Computed values

transition-state theory on optB88-vdW//r2SCAN+rVV10 gives the reaction O-[C5H13O2Si]* + Mo(NtBu)2(NMe2)2 → O-Mo(NtBu)2(NMe2)* + [C5H13O2Si]NMe2 (Mo(NtBu)2(NMe2)2 = bis(tert-butylimido)bis(dimethylamido)molybdenum) at a full inhibitor layer of trimethoxy(propyl)silane (bound by Si(nPr)(OMe)3 + H* → SiC5H13O2* + CH4O; 2.8 per nm²) on a-SiO2 with a surface OH coverage of 4.1 per nm² (1.45 nm² supercell, gas pressure 10 Pa) (remark: not checked against measurements; from a constrained structure, not a true saddle; one patch of a glass that a learned potential made; the slab has a lower form; with estimated vibrations) a Arrhenius activation energy of the reaction from the adsorbed state (250 °C) of 4.93 eV, a log10 of the rate constant of the reaction from the adsorbed state in s⁻¹ (250 °C) of -39.7 and a log10 of the reaction probability per collision (250 °C) of -49.7.